Calculations on a Ga atom (bonded to 4 O; 3.33 Å from the defect) at interstitial H (charge -1; as a hydroxyl; nearest metals Ga at 2.4 Å, Ga at 2.5 Å, In at 3.1 Å, Ga at 3.3 Å and Ga at 3.3 Å) in amorphous indium gallium zinc oxide with an atomic ratio of In:Ga:Zn = 1:2:1 with HSE06 on r2SCAN geometries (remark: such values missed their lab check; a learned potential made the glass; metals trap two of the electrons, and in HSE06 such forms are almost never as stable as charge +1; includes a lasting rearrangement of the glass) yield a ⁷¹Ga C_Q of 17.3 MHz. With transition-state theory on rev-vdW-DF2//r2SCAN+rVV10, we obtain for the etch step (*O)3SiCl + H2O(g) → (*O)2SiCl(OH) + *OH (H2O breaking the Si-O back bond) on low-cristobalite SiO2(101) carrying 4.9 single silanol (≡Si–OH) sites per nm² (simulation cell of 1.63 nm²) (remark: r2SCAN+rVV10 missed its lab check on barriers; a higher saddle may lie on the way) a common logarithm of the rate coefficient in s⁻¹ for crossing the barrier from the adsorbed state at 25 °C of -14.6, a common logarithm of the rate coefficient in s⁻¹ for crossing the barrier from the adsorbed state at 250 °C of -3.0 and a common logarithm of the rate coefficient in s⁻¹ for crossing the barrier from the adsorbed state at 600 °C of 3.2. Calculations on the band of the symmetric Ru-O stretch of O bonded to Mo and two Ru (one mode per cell) at the reacting site after the step MoO2Cl2 → MoO2Cl* + Cl* on p(2×2)-O on Ru(0001) at a quarter monolayer in hcp hollows (in-plane cell area of 1.0 nm²) with r2SCAN+rVV10 (remark: the product may have lower forms) yield a ⟨d⟩ of the stretching bonds of 2.107 Å and an axial component of the bond's Cartesian interatomic force constant of 4.9 eV/Å². With RPBE, we obtain for Y diffusion along the Σ11 [1-10] symmetric tilt boundary with a (113) boundary plane in fcc Rh (remark: the same calculation in r2SCAN missed its lab check) a Q = E_f + Em along [1-10] (E_f = 0 if no defect must form) of 2.43 eV, a Q = E_f + Em along [33-2] (E_f = 0 if no defect must form) of 2.89 eV, an activation energy in the easiest direction minus the bulk value of -0.47 eV and a difference between grain-boundary and bulk activation energies plus segregation energy (lowest-barrier direction) of -1.14 eV. Calculations on the F-S pair, with F off-centre on a vacant Mo site and S on the Mo site, in molybdenum (Mo) (Im-3m) (supercell of 108 sites, pair distance 5.00 Å, ideal sites 4.46 Å apart, no shared host neighbours, F with 5 neighbouring Mo) with r²SCAN yield a relaxation volume change ΔV_rel on pairing of 0.2 Å3, a largest displacement among the host lattice atoms of 0.08 Å, a F Bader charge of -0.79 e, a minimum F-Mo distance of 2.18 Å, a displacement of F from the ideal lattice site of 1.05 Å and a S Bader charge of -1.03 e. Calculations on dissociation of adsorbed SiH2I2 into SiH2I* and I* on the Ru/Si-terminated (110) surface of CsCl-type RuSi at an O precoverage of 12.3 nm⁻² (in-plane cell area 0.97 nm²) with harmonic transition-state theory on rev-vdW-DF2 (remark: this method missed its lab check on clean surfaces' barriers; the surface itself rearranges; the layer rearranges into a lower form than its reference; it may split as it lands; the layer has a lower arrangement that the search missed; counts from the reactant's rearranged layer; the search may have missed a lower arrangement of the layer; may include a further rebuilding of the surface) yield a base-10 logarithm of the forward reaction rate constant in s⁻¹ at 200 °C of -2.1, a base-10 logarithm of the forward reaction rate constant in s⁻¹ at 300 °C of 0.5 and a base-10 logarithm of the forward reaction rate constant in s⁻¹ at 400 °C of 2.4. With HSE06 on r2SCAN geometries, we obtain for a Ga atom (bonded to 4 O; 3.56 Å from the defect) at interstitial H (charge -1; as H on metal; nearest metals Zn at 1.6 Å, Zn at 1.7 Å, Ga at 3.3 Å, Zn at 3.4 Å and Zn at 3.5 Å) in gallium zinc oxide (amorphous, 1 Ga per 5 Zn) (remark: such values missed their lab check; a learned potential made the glass; usually not the lowest form at this charge; includes a lasting rearrangement of the glass) a ⁷¹Ga C_Q of 33.1 MHz. With HSE06, we obtain for the Al_Si-F_O complex in hafnon (hafnium(IV) silicate) (charge +1, spin 1/2, about C1 symmetry, nucleus: Al with 3 O at 1.68 to 1.79 Å and 1 F at 1.73 Å, part of the defect, 1.79 Å from the atom with the most spin) a ²⁷Al quadrupolar coupling constant of -21.1 MHz, an EFG asymmetry parameter η of 0.36, a Voronoi spin population of the atom of -0.003 electrons, a local s-channel spin population (PAW-sphere projection) of -0.003 electrons, a net p-electron spin within the atom's projector augmented-wave sphere of -0.005 electrons and a d contribution to the site's PAW-sphere spin magnetisation of 0.001 electrons.